When HP-bismuth trioxide (-1.6% isotropic strain within the (10-10) plane) is calculated with PBEsol (remark: without LO-TO splitting), the maximum zone-center phonon frequency (no LO-TO splitting) is 541 1/cm.

When W2GaP in P4mm is calculated with HSEsol, the average volume per atom is 14 Å³/atom.

We ran PBEsol on CrN2 (chromium dinitride) in P63/mmc and found that its average volume per atom is 8 Å³/atom.

We ran r²SCAN on KRhSe2 in R3m (+3% isotropic strain within the (0001) plane) and found that its average volume per atom is 24 Å³/atom.